## Mg2NbB6 in P6/mmm
r2SCAN meta-GGA results
Fermi-level DOS projected onto Nb 4d orbitals (per eV per Nb atom): 0.57
Fermi-level DOS projected onto B 2p orbitals (per eV per B atom): 0.13

## Ca2Ir3GaGe4 in P-4m2
r2SCAN meta-GGA results
Fermi-level DOS projected onto Ca 3d orbitals (per eV per Ca atom): 0.36
Fermi-level DOS projected onto Ir 5d orbitals (per eV per Ir atom): 0.68
Fermi-level DOS projected onto Ga 4s orbitals (per eV per Ga atom): 0.060
Fermi-level DOS projected onto Ga 4p orbitals (per eV per Ga atom): 0.21
Fermi-level DOS projected onto Ge 4s orbitals (per eV per Ge atom): 0.036
Fermi-level DOS projected onto Ge 4p orbitals (per eV per Ge atom): 0.41

## MgRh2PtB in P4/mmm
r2SCAN meta-GGA results
Fermi-level DOS projected onto Rh 4d orbitals (per eV per Rh atom): 1.22
Fermi-level DOS projected onto Pt 5d orbitals (per eV per Pt atom): 0.72
Fermi-level DOS projected onto B 2p orbitals (per eV per B atom): 0.039

## Zr4MoCu3 in P4/mmm
r2SCAN meta-GGA results
Fermi-level DOS projected onto Zr 4d orbitals (per eV per Zr atom): 0.77
Fermi-level DOS projected onto Mo 4d orbitals (per eV per Mo atom): 0.98
Fermi-level DOS projected onto Cu 3d orbitals (per eV per Cu atom): 0.12

## Sc2Mg3Ag2 in C2/m
r2SCAN meta-GGA results
Fermi-level DOS projected onto Sc 3d orbitals (per eV per Sc atom): 1.34
Fermi-level DOS projected onto Ag 4d orbitals (per eV per Ag atom): 0.045

## Ti2MnIr2AgGa2 in P-4m2
r2SCAN meta-GGA results
Fermi-level DOS projected onto Ti 3d orbitals (per eV per Ti atom): 0.80
Fermi-level DOS projected onto Mn 3d orbitals (per eV per Mn atom): 0.59
Fermi-level DOS projected onto Ir 5d orbitals (per eV per Ir atom): 0.38
Fermi-level DOS projected onto Ag 4d orbitals (per eV per Ag atom): 0.14
Fermi-level DOS projected onto Ga 4s orbitals (per eV per Ga atom): 0.022
Fermi-level DOS projected onto Ga 4p orbitals (per eV per Ga atom): 0.31

## germanium monosulfide in Amm2
r2SCAN+rVV10 results
Fermi-level DOS projected onto Ge 4s orbitals (per eV per Ge atom): 0.016
Fermi-level DOS projected onto Ge 4p orbitals (per eV per Ge atom): 0.049
Fermi-level DOS projected onto S 3p orbitals (per eV per S atom): 0.029

## ScFe6Ga6 in Immm
r2SCAN meta-GGA results
Fermi-level DOS projected onto Sc 3d orbitals (per eV per Sc atom): 0.46
Fermi-level DOS projected onto Fe 3d orbitals (per eV per Fe atom): 0.48
Fermi-level DOS projected onto Ga 4s orbitals (per eV per Ga atom): 0.025
Fermi-level DOS projected onto Ga 4p orbitals (per eV per Ga atom): 0.26

## MgFe2P2 in I4/mmm
r2SCAN meta-GGA results
Fermi-level DOS projected onto Fe 3d orbitals (per eV per Fe atom): 0.41
Fermi-level DOS projected onto P 3p orbitals (per eV per P atom): 0.076

## MgCu3Au4 in Pmma
r2SCAN meta-GGA results
Fermi-level DOS projected onto Cu 3d orbitals (per eV per Cu atom): 0.11
Fermi-level DOS projected onto Au 5d orbitals (per eV per Au atom): 0.076

## Ti4Ni4Ge7 in I4/mmm
r2SCAN meta-GGA results
Fermi-level DOS projected onto Ti 3d orbitals (per eV per Ti atom): 1.16
Fermi-level DOS projected onto Ni 3d orbitals (per eV per Ni atom): 0.46
Fermi-level DOS projected onto Ge 4s orbitals (per eV per Ge atom): 0.017
Fermi-level DOS projected onto Ge 4p orbitals (per eV per Ge atom): 0.17

## Sr2Pt2Sn in Immm
r2SCAN meta-GGA results
Fermi-level DOS projected onto Sr 4d orbitals (per eV per Sr atom): 0.32
Fermi-level DOS projected onto Pt 5d orbitals (per eV per Pt atom): 0.32
Fermi-level DOS projected onto Sn 5s orbitals (per eV per Sn atom): 0.039
Fermi-level DOS projected onto Sn 5p orbitals (per eV per Sn atom): 1.04

## Li4Cd in C2/m
r2SCAN meta-GGA results
Fermi-level DOS projected onto Cd 4d orbitals (per eV per Cd atom): 0.005

## Sr2Ni9Ge in Cmmm
r2SCAN meta-GGA results
Fermi-level DOS projected onto Sr 4d orbitals (per eV per Sr atom): 0.18
Fermi-level DOS projected onto Ni 3d orbitals (per eV per Ni atom): 0.79
Fermi-level DOS projected onto Ge 4s orbitals (per eV per Ge atom): 0.022
Fermi-level DOS projected onto Ge 4p orbitals (per eV per Ge atom): 0.40

## MgSi in Cmcm
r2SCAN meta-GGA results
Fermi-level DOS projected onto Si 3p orbitals (per eV per Si atom): 0.26

## Ag5ZnGa4 in C2/m
r2SCAN meta-GGA results
Fermi-level DOS projected onto Ag 4d orbitals (per eV per Ag atom): 0.053
Fermi-level DOS projected onto Zn 3d orbitals (per eV per Zn atom): 0.012
Fermi-level DOS projected onto Ga 4s orbitals (per eV per Ga atom): 0.094
Fermi-level DOS projected onto Ga 4p orbitals (per eV per Ga atom): 0.39

## ScAgAu2Al2 in P-3m1
r2SCAN meta-GGA results
Fermi-level DOS projected onto Sc 3d orbitals (per eV per Sc atom): 1.13
Fermi-level DOS projected onto Ag 4d orbitals (per eV per Ag atom): 0.077
Fermi-level DOS projected onto Au 5d orbitals (per eV per Au atom): 0.097
Fermi-level DOS projected onto Al 3p orbitals (per eV per Al atom): 0.38

## Pt3Ge in I4/mcm
r2SCAN meta-GGA results
Fermi-level DOS projected onto Pt 5d orbitals (per eV per Pt atom): 0.19
Fermi-level DOS projected onto Ge 4s orbitals (per eV per Ge atom): 0.020
Fermi-level DOS projected onto Ge 4p orbitals (per eV per Ge atom): 0.041

## LaMg5Sb4 in P-3m1
r2SCAN+rVV10 results
Fermi-level DOS projected onto La 5d orbitals (per eV per La atom): 1.09
Fermi-level DOS projected onto La 4f orbitals (per eV per La atom): 0.15
Fermi-level DOS projected onto Sb 5s orbitals (per eV per Sb atom): 0.012
Fermi-level DOS projected onto Sb 5p orbitals (per eV per Sb atom): 0.070

## MgPd4Ga3 in R-3m
r2SCAN meta-GGA results
Fermi-level DOS projected onto Pd 4d orbitals (per eV per Pd atom): 0.21
Fermi-level DOS projected onto Ga 4s orbitals (per eV per Ga atom): 0.089
Fermi-level DOS projected onto Ga 4p orbitals (per eV per Ga atom): 0.31

## Y2Pt4In3Si in P-4m2
r2SCAN meta-GGA results
Fermi-level DOS projected onto Y 4d orbitals (per eV per Y atom): 0.52
Fermi-level DOS projected onto Pt 5d orbitals (per eV per Pt atom): 0.17
Fermi-level DOS projected onto In 5s orbitals (per eV per In atom): 0.036
Fermi-level DOS projected onto In 5p orbitals (per eV per In atom): 0.30
Fermi-level DOS projected onto Si 3p orbitals (per eV per Si atom): 0.20

## ZrRhIrSn in F-43m
r2SCAN meta-GGA results
Fermi-level DOS projected onto Zr 4d orbitals (per eV per Zr atom): 0.18
Fermi-level DOS projected onto Rh 4d orbitals (per eV per Rh atom): 0.44
Fermi-level DOS projected onto Ir 5d orbitals (per eV per Ir atom): 0.37
Fermi-level DOS projected onto Sn 5s orbitals (per eV per Sn atom): 0.029
Fermi-level DOS projected onto Sn 5p orbitals (per eV per Sn atom): 0.16

## Ca2Pd5In in I4/mmm
r2SCAN meta-GGA results
Fermi-level DOS projected onto Ca 3d orbitals (per eV per Ca atom): 0.11
Fermi-level DOS projected onto Pd 4d orbitals (per eV per Pd atom): 0.12
Fermi-level DOS projected onto In 5s orbitals (per eV per In atom): 0.027
Fermi-level DOS projected onto In 5p orbitals (per eV per In atom): 0.50

## ScZrSi in P4/nmm
r2SCAN meta-GGA results
Fermi-level DOS projected onto Sc 3d orbitals (per eV per Sc atom): 0.71
Fermi-level DOS projected onto Zr 4d orbitals (per eV per Zr atom): 0.86
Fermi-level DOS projected onto Si 3p orbitals (per eV per Si atom): 0.18